formula & space group & system & method & remark & result \\
\hline
rutile GeO2 & - & W substituting for Ge (WGe), charge state +2, free-carrier scattering neglected, directionally averaged & r2SCAN + T-matrix and Boltzmann transport & this method missed its lab check on dopants that give free carriers; the defect's scattering is probably a little low & critical defect density nc for a 10% loss of lattice thermal conductivity (LTC) at 300 K 1.5e+19 cm⁻³; critical defect density nc for a 50% loss of lattice thermal conductivity (LTC) at 300 K 2.6e+20 cm⁻³ \\
MgO & Fm-3m & interstitial As, charge -1, no free-carrier scattering & HSE06 (partly with r2SCAN force constants) + T-matrix and Boltzmann transport & the same calculation in r2SCAN missed its lab check on dopants that give free carriers; the defect's scattering is probably a little low & critical defect density nc for a 10% loss of lattice thermal conductivity (LTC) at 300 K 8.7e+18 cm⁻³; critical defect density nc for a 50% loss of lattice thermal conductivity (LTC) at 300 K 1.1e+20 cm⁻³ \\
B4 ZnO & - & Sr substituting for Zn (SrZn), neutral defect, directionally averaged & HSE06 (partly with r2SCAN force constants) + T-matrix and Boltzmann transport & the same calculation in r2SCAN missed its lab check & critical defect density nc for a 10% loss of lattice thermal conductivity (LTC) at 300 K 9.3e+18 cm⁻³; critical defect density nc for a 50% loss of lattice thermal conductivity (LTC) at 300 K 2.2e+20 cm⁻³ \\
beta-Si3N4 & - & Zn substituting for Si (ZnSi), neutral charge state, spin moment 2 μB, orientationally averaged & r2SCAN + T-matrix and Boltzmann transport & this method missed its lab check; leaves out scattering by the defect's spin or reorientation; may not be converged in the phonon mesh; this method makes the pure crystal's conductivity far too high; a defect's relative effect may be much too large; the force constants are rough; sensitive to a small gap between the defect's levels & critical defect density nc for a 10% loss of lattice thermal conductivity (LTC) at 300 K 2.4e+18 cm⁻³; critical defect density nc for a 50% loss of lattice thermal conductivity (LTC) at 300 K 3.5e+19 cm⁻³ \\
4H-SiC & P63mc & interstitial As, 4H polytype, charge +5, no free-carrier scattering, averaged over directions & PBEsol (partly with r2SCAN force constants) + T-matrix and Boltzmann transport & the same calculation in r2SCAN missed its lab check on dopants that give free carriers; the defect's scattering is probably a little low; from a small supercell, whose images affect the defect strongly & critical defect density nc for a 10% loss of lattice thermal conductivity (LTC) at 300 K 2.9e+18 cm⁻³; critical defect density nc for a 50% loss of lattice thermal conductivity (LTC) at 300 K 4.3e+19 cm⁻³ \\
zinc-blende GaAs & F-43m & Sn on As's site, charge +1, 2 unpaired electrons, no free-carrier scattering & HSE06 (partly with r2SCAN force constants) + T-matrix and Boltzmann transport & the same calculation in r2SCAN missed its lab check on dopants that give free carriers; the defect's scattering is probably a little low; leaves out scattering by the defect's spin or reorientation; rough, as its electronic state depends on the k-points & critical defect density nc for a 10% loss of lattice thermal conductivity (LTC) at 300 K 7.9e+18 cm⁻³; critical defect density nc for a 50% loss of lattice thermal conductivity (LTC) at 300 K 1.3e+20 cm⁻³ \\
beta-Ga2O3 & C2/m & Mn substituting for Ga (MnGa), octahedral Ga site, charge state +1, 3 unpaired electrons, no free-carrier scattering, direction-averaged & PBEsol (partly with r2SCAN force constants) + T-matrix and Boltzmann transport & the same calculation in r2SCAN missed its lab check on dopants that give free carriers; the defect's scattering is probably a little low; leaves out scattering by the defect's spin or reorientation & critical defect density nc for a 10% loss of lattice thermal conductivity (LTC) at 300 K 2.3e+20 cm⁻³ \\
bixbyite In2O3 & Ia-3 & Cr on In's site, C2-symmetric In site, neutral, 3 unpaired electrons & r2SCAN + T-matrix and Boltzmann transport & this method missed its lab check; leaves out scattering by the defect's spin or reorientation & critical defect density nc for a 10% loss of lattice thermal conductivity (LTC) at 300 K 2.6e+20 cm⁻³ \\